Computed values

| compound | system | functional | remark | result |
|---|---|---|---|---|
| amorphous HfO2 with 6.7 OH per 100 Å² of surface | tetrakis(dimethylamido)hafnium adsorbed on a full inhibitor layer of butylphosphonic acid (bound by BuPO3H2 + OH* → PC4H10O3* + H2O; 3.3 per nm²), less one molecule per cell,, 10 Pa gas pressure, 1.19 nm² cell | transition-state theory on optB88-vdW//r2SCAN+rVV10 | not checked against measurements; one patch of a glass that a learned potential made; with estimated vibrations | log10 of the equilibrium fractional coverage by the intact molecule, ignoring reactions (250 °C) -2.8 |
| clean (110) facet of Mo | HfCl4 adsorbed on a full inhibitor layer of (dimethylamino)trimethylsilane (bound by SiMe3(NMe2) → SiC5H14N* + ½ H2; 2.0 per nm²), 10 Pa gas pressure, 1.54 nm² cell | transition-state theory on rev-vdW-DF2//r2SCAN+rVV10 | not checked against measurements; it binds more strongly between the inhibitors; with estimated vibrations | log10 of the equilibrium fractional coverage by the intact molecule, ignoring reactions (250 °C) -9.9 |
| amorphous SiO2 with 4.1 OH per 100 Å² of surface | tricarbonyl(trimethylenemethane)ruthenium adsorbed on a full inhibitor layer of butylphosphonic acid (bound by BuPO3H2 + OH* → PC4H10O3* + H2O; 3.4 per nm²), less one molecule per cell,, 10 Pa gas pressure, 1.45 nm² cell | transition-state theory on rev-vdW-DF2//r2SCAN+rVV10 | not checked against measurements; one patch of a glass that a learned potential made; the slab has a lower form; with estimated vibrations | log10 of the equilibrium fractional coverage by the intact molecule, ignoring reactions (250 °C) -8.7 |
| amorphous TiO2 with 4.1 OH per 100 Å² of surface | MoO2Cl2 adsorbed on a full inhibitor layer of trimethoxy(propyl)silane (bound by Si(nPr)(OMe)3 + H* → SiC5H13O2* + CH4O; 2.0 per nm²), less one molecule per cell,, 10 Pa gas pressure, 1.46 nm² cell | transition-state theory on optB88-vdW//r2SCAN+rVV10 | not checked against measurements; one patch of a glass that a learned potential made; with estimated vibrations | log10 of the equilibrium fractional coverage by the intact molecule, ignoring reactions (400 °C) -4.4 |
| amorphous Al2O3 with 7.2 OH per 100 Å² of surface | MoCl5 adsorbed on a full inhibitor layer of (dimethylamino)dimethyl(octyl)silane (bound by SiMe2(nOct)(NMe2) + H* → SiC10H23* + C2H7N; 2.7 per nm²), less one molecule per cell,, 10 Pa gas pressure, 1.11 nm² cell | transition-state theory on optB88-vdW//r2SCAN+rVV10 | not checked against measurements; energies may be too low, as the slab itself rearranged; it binds more strongly between the inhibitors; one patch of a glass that a learned potential made; rates may be too high at low temperature; the slab has a lower form; with estimated vibrations | log10 of the equilibrium fractional coverage by the intact molecule, ignoring reactions (400 °C) -6.1 |
| clean (0001) facet of Ru | tetrakis(dimethylamido)titanium adsorbed on a full inhibitor layer of butanethiol (bound by BuSH → C4H9S* + ½ H2; 5.7 per nm²), 10 Pa gas pressure, 1.57 nm² cell | transition-state theory on optB88-vdW//r2SCAN+rVV10 | not checked against measurements; with estimated vibrations | log10 of the equilibrium fractional coverage by the intact molecule, ignoring reactions (250 °C) -8.0 |
| amorphous Si3N4 with 4.3 NH2 and 4.3 NH per nm² | HfCl4 adsorbed, 1.16 nm² cell, gas at 10 Pa | transition-state theory on rev-vdW-DF2//r2SCAN+rVV10 | not checked against measurements; one patch of a glass that a learned potential made; the slab has a lower form | log10 of the equilibrium fractional coverage by the intact molecule, ignoring reactions (250 °C) 0.0 |
| clean (110) facet of W | MoO2Cl2 adsorbed on a full inhibitor layer of bis(dimethylamino)dimethylsilane (bound by SiMe2(NMe2)2 → SiC4H12N* + C2H6N*; 1.3 per nm²), 10 Pa gas pressure, 1.48 nm² cell | transition-state theory on r2SCAN+rVV10 | not checked against measurements; with estimated vibrations | log10 of the equilibrium fractional coverage by the intact molecule, ignoring reactions (400 °C) 0.0 |
| TiN(111) capped by 1 ML O in the next-layer N positions, with one in three O bearing H | tetrakis(dimethylamido)hafnium adsorbed on a full inhibitor layer of trimethoxy(propyl)silane (bound by Si(nPr)(OMe)3 + H* → SiC5H13O2* + CH4O; 1.8 per nm²), less one molecule per cell,, 10 Pa gas pressure, 1.62 nm² cell | transition-state theory on r2SCAN+rVV10 | not checked against measurements; with estimated vibrations | log10 of the equilibrium fractional coverage by the intact molecule, ignoring reactions (250 °C) -6.2 |
| clean (111) facet of Cu | (cyclopentadienyl)tris(dimethylamido)hafnium adsorbed on a full inhibitor layer of hexafluoroacetylacetone (enol) (bound by Hhfac → C5HO2F6* + ½ H2; 2.7 per nm²), 10 Pa gas pressure, 1.48 nm² cell | transition-state theory on r2SCAN+rVV10 | not checked against measurements; with estimated vibrations | log10 of the equilibrium fractional coverage by the intact molecule, ignoring reactions (250 °C) -9.5 |
| Si(100)-(2×1) with two H per dimer, one on each dimer atom | acetic acid adsorbed, 10 Pa gas pressure, 1.18 nm² cell | transition-state theory on HSE06-D3(BJ)//r2SCAN+rVV10 | not checked against measurements | log10 of the equilibrium fractional coverage by the intact molecule, ignoring reactions (250 °C) -8.9 |
| amorphous Si2N2O slab bearing NH2 (1.7 nm⁻²), OH (3.4 nm⁻²) and NH (3.4 nm⁻²) | (dimethylamino)trimethylsilane adsorbed, 10 Pa gas pressure, 1.18 nm² cell | transition-state theory on HSE06-D3(BJ)//r2SCAN+rVV10 | not checked against measurements; one patch of a glass that a learned potential made; the slab has a lower form | log10 of the equilibrium fractional coverage by the intact molecule, ignoring reactions (250 °C) -6.5 |
| Cu2O(100) with 5.6 bridging OH per nm² (a model of copper's native oxide) | (1-ethyl-1,4-cyclohexadiene)(ethylbenzene)ruthenium adsorbed, 1.43 nm² cell, gas at 10 Pa | transition-state theory on HSE06-D3(BJ)//r2SCAN+rVV10 | not checked against measurements; crowded by its periodic images | log10 of the equilibrium fractional coverage by the intact molecule, ignoring reactions (250 °C) -2.6 |